Calculated properties

C on O's site next to Ga on In's site in bixbyite In2O3 (Ia-3) (charge +4, C1 symmetry, local vibrational mode: the highest of 3 found about its light atoms, an asymmetric O-C-O stretch) was studied in r²SCAN (remark: its lab check passed, but had no case like this; the defect has a further local mode, which wasn't calculated), where its harmonic isotope shift ν(¹³C) − ν(¹²C) for substitution of the defect C atom equals -39.0 cm^-1 and its harmonic isotopic shift on replacing ¹⁶O with ¹⁸O at a site 1.27 Å from the defect's C equals -15.0 cm^-1.
Within rev-vdW-DF2, the band of the Mo-N stretch of N bonded to two C and Mo (one mode per cell) at the reacting site after the step O-H* + Mo(NtBu)2(NMe2)2 → O-Mo(NtBu)2(NMe2)* + HNMe2 on alpha-cristobalite SiO2 (101) surface carrying 4.9 × 10¹⁴ single silanols/cm² (1.6 nm² cell) (remark: the product may have lower forms) is found to have a mean bond length ⟨r⟩ of the stretching bonds of 1.946 Å.
Within PBEsol, grain boundary diffusion of Sn along the Σ5 (210)[001] symmetric tilt grain boundary in fcc Rh (remark: the same calculation in r2SCAN missed its lab check) is found to have a migration energy of the Sn–vacancy pair on Rh sites along [001] of 1.75 eV, a migration energy of the Sn–vacancy pair on Rh sites along [1-20] of 2.31 eV, an energy barrier for Sn interstitial or interstitialcy migration along [001] of 1.50 eV and an energy barrier for Sn interstitial or interstitialcy migration along [1-20] of 1.99 eV.
gaseous BH2(NHtBu) (name: (tert-butylamino)borane) was studied in binary-encounter-Bethe (BEB) theory on G0W0 levels//ωB97X-D3(BJ) (remark: not checked against measurements), where its total electron-impact ionization cross section Q_ion(12 eV) equals 0.247 Å², its total electron-impact ionization cross section Q_ion(15 eV) equals 1.72 Å², its total electron-impact ionization cross section Q_ion(20 eV) equals 5.49 Å², its total electron-impact ionization cross section Q_ion(30 eV) equals 11.1 Å², its total electron-impact ionization cross section Q_ion(50 eV) equals 15.6 Å² and its total electron-impact ionization cross section Q_ion(70 eV) equals 16.5 Å².
Within RPBE on rescaled rev-vdW-DF2 geometries, a subsurface N interstitial in NiSi(010) (Ni/Si termination) (axes b < a < c, the most weakly bound atom of an adsorbed layer of 5.2 N atoms/nm² (3 per cell), with the others left on the surface, most stable site up to 2.15 Å deep) (remark: the same calculation in rev-vdW-DF2 missed its lab check on pure metals) is found to have an E_rel with respect to N_ads of 2.21 eV.
the gas-phase ligand-exchange TS for GaF3 + SiH2I2 → GaF2I + SiH2FI (singlet path) was studied in ωB97X-D3(BJ), where its magnitude of the imaginary wavenumber equals 137 cm^-1 and its net Hirshfeld charge on the first reactant moiety equals -0.16 e.
a short-circuited RuAl(110)/Hf0.5Zr0.5O2(001)/RuAl(110) capacitor with a ferroelectric Pca2_1 film (8 cation planes thick, ordered alloy, CsCl-type RuAl strained to fit the film, abrupt single-domain model, polarization counted from cubic fluorite, with 1/2 H added for each outermost cation at its top interface, polarized away from the top interface) was studied in TASK on r2SCAN+rVV10 geometries (remark: the same calculation in HSE06 missed its lab check), where its electron SBH at the interface on the tail side of the polarization vector equals 1.81 eV, its electron barrier height for polarization directed toward the interface equals 2.05 eV, its EF − EV at the interface that the polarisation points away from equals 3.54 eV and its hole injection barrier at the electrode to which the polarization points equals 3.30 eV.
Within LC-ωPBE-D3(BJ)/SMD//B3LYP-D4, the aqueous reaction NH2OH + H16OSi10 (SMILES O[SiH]1[SiH]2[SiH2][SiH]3[SiH2][SiH]([SiH2]2)[SiH2][SiH]1[SiH2]3) → H17NO2Si10 (SMILES NO[Si]1(O)[SiH]2[SiH2][SiH]3[SiH2][SiH]([SiH2]2)[SiH2][SiH]1[SiH2]3) + H2 (undissociated molecules at 1 mol/L in pure water, no explicit solvent) (remark: checked against only a few measurements) is found to have a reaction free energy at 25 °C of -60.7 kJ/mol.
Within r2SCAN-D4//ωB97X-D3(BJ), the gas-phase abstraction Mo(PhEt)2 + CH3 → Mo(cyclo[C(CH2CH2)CHCHCHCHCH])(PhEt) + CH4 (PhEt: ethylbenzene) (remark: the same calculation in ωB97M-V missed its lab check on activation energies) is found to have an activation enthalpy ΔH‡ at 298 K for the doublet pathway from isolated reactants of 38.0 kJ/mol.
Within rev-vdW-DF2, an ordered monolayer of the amine C12H27N (R-NH2 → RNH2*, R = dodecyl) on bare WC(0001), ending in W (4.55 molecules per nm², 1 per cell) (remark: this kind of calculation missed its lab check; such tilts were far too large) is found to have a chain tilt angle from the surface normal of 37 deg.
a single Al adatom on Ag(111) under 1.5% of biaxial compression was studied in r2SCAN+rVV10, where its nearest-neighbour distance to Ag at the saddle point for the most facile hop equals 2.53 Å, its saddle-point height over the outermost atom of the clean surface, lowest-energy hopping path equals 1.97 Å, its Bader charge in the transition state (TS) of the easiest hop equals 0.74 e and its magnitude of the adatom's Hirshfeld magnetic moment (spin only) at the easiest hop's transition state equals 0.00 μB.
Ga replacing Ti complexed with Ga replacing Ti in rutile (TiO2) (charge -2, atom: O with 1 Ti at 1.85 Å and 2 Ga at 1.95 Å, 2.0 Å from the defect) was studied in r²SCAN, where its net Bader charge on O in the ground state equals -1.20 e and its change in O Bader charge relative to the perfect crystal equals -0.03 e.
Within RPBE//rev-vdW-DF2, the reaction SiClN(C(CH3)(NCH3))(CH3)* → Me-amd* + SiCl* on Co/Si-terminated CoSi2(110) (Me-amd: N,N'-dimethylacetamidinate) (remark: not checked against measurements) is found to have a reaction energy for separately adsorbed reactants and products of -0.93 eV.
Within HSE06, V_O with added S near the a-HfO2/a-InGaZnO4 interface (0.0 Å into the amorphous HfO2 from interface 1) (remark: one site in one model; a metastable level; the glass itself may hold the carrier; includes a wider rearrangement of the stack; this method missed its lab check) is found to have an Et − Ev (+2/+1), a-InGaZnO4 of 2.41 eV and an Et − Ev (+1/0), a-InGaZnO4 of 1.94 eV.
Within RPBE, a 5-atom Sn cluster on W(110), with half a layer of O in threefold hollows (2×1) (lowest form found, unreacted with the surface) (remark: the same calculation in r2SCAN+rVV10 missed its lab check; the flat form isn't level) is found to have a binding energy per atom relative to isolated adatoms (positive = bound) of -0.11 eV, a per-atom atomisation energy of the adsorbed cluster into gas-phase atoms, leaving the clean slab of 2.71 eV and a dissociation energy into adsorbed 3-atom and 2-atom clusters of -0.45 eV.
Within ωB97M-V/C-PCM//B3LYP-D4 with no outer waters, the aqueous equilibrium [TeF3(OH)] + HF ⇌ [TeF4(H2O)] (remark: not checked against measurements, and ωB97M-V/SMD's mean absolute error on binding constants is 9.3 log units) is found to have a logarithm of the equilibrium constant (log_10 K) at 25 °C of 1.5.